Calculated properties

formula; space group; case; functional; remark; result
wurtzite AlN; No. 186; point defect C_N, N↑ − N↓ equivalent to 0 μB at q = +5 and 1 μB at q = +4, higher-lying local minimum at q = +4; DFT (r2SCAN); "it has rearranged away from the named sites; an unsure charge correction; one charge would lose its carrier to a band; this method missed its lab check"; "(5+/4+) level relative to the valence band maximum -0.21 eV; (5+/4+) level's depth below the conduction band minimum 5.11 eV"
interstitial H at the coincidence interface of NiAl(110) with two sheets of graphene; -; most stable site, one solute atom per 1.04 nm², matched at 9:20 surface cells, rotated by 30°, graphene strained by 0.8% and -1.2%; r2SCAN+rVV10; an idealized interface, with no sites tried inside the graphene; "d_min(H-Ni) at the H solute 1.67 Å; d_min(H-Al) at the H solute 1.99 Å; Bader partial charge of the H impurity atom -0.45 e; magnetic moment of the H solute (Hirshfeld) 0.00 Bohr magnetons; Voronoi polyhedral volume of the H solute atom 12.3 Å^3"
GaN; P63mc; Be on Ga's site at the I1 stacking fault on (0001), charge -1; DFT (r2SCAN); not checked against measurements; "dopant segregation energy at the site closest to the fault plane, taken from the side of the polar fault with the lower dopant energy, negative values meaning segregation is favored 0.081 eV; dopant segregation energy at the most favorable site near the fault, taken from the side of the polar fault with the lower dopant energy, negative values meaning segregation is favored 0.001 eV"
crystalline ZnCl2; Pna21; etch reaction ZnCl2(s) + 2 CH3OH(g) → Zn(OCH3)2(g) + 2 HCl(g); HSE06-D3(BJ)//r2SCAN+rVV10; only r2SCAN+rVV10 has a lab check's verdict; overall reaction energy, normalized per atom removed 3.84 eV
adsorbate-free W(110); -; "surface W atom (bonded to 10 W, and to O of the adsorbate; level with the adsorbate-free surface's top heavy atom; one of 3 alike) beside the adsorbed product of the step MoO2Cl2 → MoOCl2* + O*, at a coverage of 0.88/nm²"; r2SCAN ΔSCF on r2SCAN+rVV10 geometries; "its lab check passed, but had no case like this; the product may have lower forms"; "binding energy E_b of the tungsten 4f7/2 level with respect to the Fermi energy after calibration to one experimental line 31.44 eV; ΔBE(W 4f7/2) vs. the substrate peak 0.05 eV; initial-state contribution to the W 4f7/2 core-level shift relative to the substrate peak 0.21 eV; screening component of the substrate-referenced tungsten 4f7/2 binding-energy shift -0.16 eV"
a-SiO2 (4.1 OH/nm²); -; "band of the Si-O stretch of OH bonded to Si (mixed with the motion of the slab's own bonds; the higher in wavenumber of 2 such; 2 modes per cell) at the reacting site after the step O-H* + SiMe3(NMe2) → O-SiMe2(NMe2)* + CH4, A_cell = 1.5 nm²"; rev-vdW-DF2; "one small patch, and a learned potential made the glass; the product may have lower forms"; mean bond distance of the stretching bonds 1.617 Å
gas-phase addition pathway from MoO2F2 + H2O to MoO(OH)2F2; -; -; ωB97M-V//ωB97X-D3(BJ); -; "Eckart transmission coefficient for the highest-energy transition state at 100 °C 5.3; Eckart transmission coefficient for the highest-energy transition state at 200 °C 2.6; Eckart transmission coefficient for the highest-energy transition state at 300 °C 1.9; Eckart transmission coefficient for the highest-energy transition state at 400 °C 1.6"
Sc/Ta co-doped tetragonal Hf0.5Zr0.5O2 (P42/nmc) with 6.25% Sc and 6.25% Ta on the cation sites; -; relaxed lattice parameters and positions (zero stress), one Hf14Zr14Sc2Ta2O64 SQS, no configurational averaging; r2SCAN+rVV10; -; "effective coordination number of tantalum 5.7; mean interatomic distance from Ta to its bonded neighbors 2.003 Å; effective coordination number of oxygen 3.2; mean interatomic distance from O to its bonded neighbors 2.131 Å"
the gas-phase reaction InH2(OMe) → InH2 + OMe; -; -; PBE0-D3(BJ); -; "In-O bond length to the leaving ligand in the reactant 1.988 Å; total Wiberg-Mayer bond order to the leaving ligand 0.80; relaxed force constant of the breaking bond 291 N/m; net charge on the dissociating ligand in the undissociated reactant from Bader analysis -0.66 e; electronic bond dissociation energy without fragment relaxation 336 kJ mol⁻¹"
ZrO2:Be (Pca2₁, 3.12% cation-site substitution, 1.56% of O sites vacant for charge balance); -; (111) layer biaxially strained by +2%, one Zr31BeO63 quasirandom cell, no configurational averaging; DFT (LDA); not checked against measurements; "one third of the trace of the static dielectric tensor at fixed strain 28.4; static dielectric constant perpendicular to the film plane at constant strain 30.5; one third of the trace of the optical dielectric tensor 5.37; static relative permittivity ε_r along the long axis a at constant strain 22.0; static dielectric constant along b at fixed strain 29.1; static dielectric constant parallel to the polarization axis c at constant strain 34.0"
an O vacancy near the interface of amorphous HfO2 on monolayer MoS2; -; 6.1 Å into the amorphous HfO2 from interface 1, at a site bonded to 3 Hf; TASK; "one site in one model; shallow levels aren't counted; includes a wider rearrangement of the stack; a lower structure may be missing"; energetically favored charge state across the whole bandgap of monolayer (ML) MoS2 2 e
amorphous indium-zinc oxide (1:2 In:Zn); -; "O atom (bonded to 2 In and 2 Zn; to 2 In and 1 Zn without the defect; 3.24 Å from the defect) at interstitial H (charge -1; as a hydroxyl; nearest metals In at 2.6 Å, Zn at 2.7 Å, In at 2.8 Å, Zn at 2.8 Å and Zn at 2.9 Å)"; HSE06 on r2SCAN geometries; "such values missed their lab check; a learned potential made the glass; metals trap two of the electrons, and in HSE06 such forms are almost never as stable as charge +1; includes a lasting rearrangement of the glass"; ¹⁷O quadrupolar coupling constant C_Q 4.44 MHz
cubic Mo; No. 229; substitutional vanadium atom; DFT-PBEsol; this method missed its lab check; "formation energy relative to the unstrained crystal at -1.5% hydrostatic volume strain -65 meV; formation energy relative to the unstrained crystal at +1.5% hydrostatic volume strain 60 meV; E_f(ε) − E_f(0) for biaxial strain ε = -2% in the (110) plane -107 meV; E_f(ε) − E_f(0) for biaxial strain ε = +2% in the (110) plane 78 meV; formation energy relative to the unstrained crystal at -1% strain under [100] uniaxial stress -21 meV; formation energy relative to the unstrained crystal at +1% strain under [100] uniaxial stress 20 meV"
NCCN/Ir(211); -; -; RPBE//rev-vdW-DF2; the same calculation in rev-vdW-DF2 missed its lab check; formation energy relative to NH3(g), CH4(g) and H2(g) 5.64 eV
gas-phase reaction ScCp2(NMe2) → ScCp2 + NMe2; -; -; ωB97M(2)//PBE0-D3(BJ); not checked against measurements; enthalpy of bond dissociation at 298 K 332.5 kJ mol⁻¹
H3O⁺-assisted cleavage of the Si–O bond by HF in water for the Si(OSiH3)2(OCH3)-OSiH3 cluster model of SiO2; -; extra explicit H2O: 3, etchant: 1 mol/L, preassociated, mechanism: associative; LC-ωPBE-D3(BJ)/SMD//B3LYP-D4; this method missed its lab check; "complexation free energy at 25 °C (reactant complex minus separated reactants) 21.3 kJ mol⁻¹; first transition-state Gibbs energy referenced to infinitely separated reactants (silicon–fluorine bond formation and 3 hydrogen transfers, 25 °C) 67.0 kJ mol⁻¹; ΔG(INT1, adduct) at 25 °C relative to separated reactants 28.4 kJ mol⁻¹; Gibbs energy ΔG at 25 °C of transition state 2 (2 hydrogen transfers) referenced to infinitely separated reactants 50.7 kJ mol⁻¹; ΔG of the second intermediate vs. separated reactants (adduct, 25 °C) 44.3 kJ mol⁻¹; TS3 free energy vs. free reactants (Si-O bond rupture, 25 °C) 46.1 kJ mol⁻¹"
MoO2Cl2 adsorbed on bare C54-TiSi2(001); -; coverage 0.64 per nm², intact; r2SCAN+rVV10; "partly dissociated, with a bond stretched by over 18%; the thin slab distorts; the surface is metastable, as it has a lower form; at best metastable, as a reacted form is lower in r2SCAN+rVV10"; largest change in Mo-Cl bond length on adsorption 0.433 Å
Si(100)-2×1 surface saturated with H–Si–Si–OH dimers, all oriented the same way within a row; -; "O atom (in C2HF3O2; bonded to C, and to Si of the surface) of reacted CF3COOH (inserted into a surface Si-Si bond), at a coverage of 0.85/nm²"; r2SCAN+rVV10; other products may be lower; "O–C bond length 1.40 Å; bond length between adsorbate O and surface Si 1.67 Å; height relative to the topmost heavy atom of the surface before adsorption -0.4 Å"
amorphous InGaZnO4; -; "O atom (bonded to 1 In, 1 Ga and 1 Zn; 3.12 Å from the defect) at an O vacancy holding one H (charge +1; as H on metal; the missing O was bonded to 3 In and 1 Zn; nearest metals Zn at 2.1 Å, In at 2.1 Å, In at 2.6 Å, In at 2.8 Å and Ga at 3.0 Å)"; LAK on r2SCAN geometries; "such values missed their lab check; a learned potential made the glass; the structure isn't a minimum in HSE06"; ¹⁷O quadrupolar coupling constant C_Q 4.60 MHz
elementary step TaNF2* → TaF2* + N* over the nitrogen-terminated (10-11) facet of ε-phase TaN; -; -; rev-vdW-DF2; this method puts whole depositions too far uphill; ΔE of reaction with adsorbates at infinite separation 1.01 eV
antipolar orthorhombic (Pbca) HfO2 with Mn on 6.25% of the cation sites and compensating vacancies on 3.12% of the O sites; -; stress-free, one quasi-random Hf30Mn2O62 cell; HSE06 on r2SCAN+rVV10 geometries; not checked against measurements; total energy relative to the ferroelectric orthorhombic phase (Pca21) -12.3 meV per formula unit
lone silver atom on a free-standing one-layer 1H-WSe2 membrane with one missing Se atom in the top face; -; landing site when arriving from above, periodic 80-atom sheet; r2SCAN+rVV10; -; "absolute HOMO level on the vacuum scale, atom side -4.40 eV; LUMO energy relative to the vacuum level on the atom's side -3.97 eV"
alpha-Al2O3; No. 167; point defect Zn_Al, charge 0, spin 1/2, about C1 symmetry, nucleus: O with 3 Al at 1.85 to 1.94 Å and 1 Zn at 2.11 Å, 2.6 Å from the atom with the most spin; hybrid DFT (HSE06); -; p-projected spin magnetization within the atom's PAW sphere 0.081 electrons
amorphous oxide with a metal composition of In:Ga:Zn = 5:1:3; -; "O atom (bonded to 2 In, 1 Ga and 1 Zn; 3.06 Å from the defect) at an O vacancy (charge +2; the missing O was bonded to 3 In and 1 Ga; nearest metals In at 2.3 Å, In at 2.3 Å, Ga at 2.5 Å, In at 2.6 Å and In at 3.4 Å)"; HSE06 on r2SCAN geometries; "such values missed their lab check; a learned potential made the glass"; ¹⁷O quadrupolar coupling constant C_Q 2.45 MHz
a free-standing (-101) film of 4 cation layers cut from monoclinic (P21/c) HfO2; -; bare; r2SCAN+rVV10; "not checked against measurements; the film left that phase as it relaxed, and what it became depends on the search"; "layer-averaged bond length for cation layer 1 (layer 1 outermost, both faces averaged) 2.042 Å; layer-averaged bond length for cation layer 2 (layer 1 outermost, both faces averaged) 2.151 Å"
ZnO; P63mc; wurtzite structure, in shear on (0001) along [2-1-10], other stresses relaxed; DFT-PBEsol; not checked against measurements; engineering shear strain γ at the ideal shear strength 26.7 %
cleavage of the Si–O bond by NH3 in water for the Si(OH)2F-OSiH3 cluster model of SiO2; -; explicit solvation by 3 further H2O, 1 mol dm⁻³ etchant, by an associative mechanism; r2SCAN-D4/SMD//B3LYP-D4; this method missed its lab check; "complexation free energy at 25 °C (reactant complex minus separated reactants) 1.4 kJ mol⁻¹; G_rel of the 1st TS (forming Si–N bond, 25 °C, zero at separated reactants) 37.8 kJ mol⁻¹; ΔG(INT1, adduct) at 25 °C relative to separated reactants 13.7 kJ mol⁻¹; relative free energy of TS2 at 25 °C (Si-O bond formation, separated reactants taken as zero) 58.5 kJ mol⁻¹; ΔG of the second intermediate vs. separated reactants (adduct, 25 °C) 55.2 kJ mol⁻¹; TS3 Gibbs energy vs. free reactants (3 H transfers, 25 °C) 78.4 kJ mol⁻¹"
gas-phase reaction AlCl2(NHiPr) → AlCl2 + NHiPr; -; -; ωB97M(2)//PBE0-D3(BJ); not checked against measurements; enthalpy of bond dissociation at 298 K 425.5 kJ mol⁻¹
adsorbate-free Ru(0001); -; "O atom (bonded to C, and to Ru of the surface; accepting an H bond from O) of intact adsorbed hexafluoroacetylacetone (enol), at a coverage of 0.99/nm²"; RPBE ΔSCF on r2SCAN+rVV10 geometries; its lab check passed, but had no case like this; binding energy E_b of the oxygen 1s level with respect to the Fermi energy after calibration to one experimental line 530.51 eV
a 5-atom Cu cluster on Al(111); -; unreacted with the surface; DFT-PBEsol; the same calculation in r2SCAN+rVV10 missed its lab check; energy of the heaped or upright form less the flat-lying form 0.89 eV
one W atom on free-standing pristine monolayer 1T-TiS2; -; at the transition state for passing through; r2SCAN+rVV10; -; "d_⊥ from the sheet mid-plane 0.73 Å; Bader effective charge of W, positive for electron loss 1.19 e; Hirshfeld spin moment of W 0.03 Bohr magnetons; net spin magnetization 1.98 Bohr magnetons; minimum W–S distance 2.19 Å; minimum W–Ti distance 2.62 Å"
tetragonal TiPbO3; -; point defect Cl_O, lattice site of multiplicity 1 and Wyckoff letter b, bonded to 1 Ti, bond lengths averaging 1.76 Å; hybrid DFT (HSE06); -; "shortest Cl–Ti bond length, q = +1 2.40 Å; distance of the Cl atom from the lattice site, charge +1 0.02 Å; shortest Cl–Ti bond length, q = 0 2.38 Å; distance of the Cl atom from the lattice site, charge 0 0.04 Å"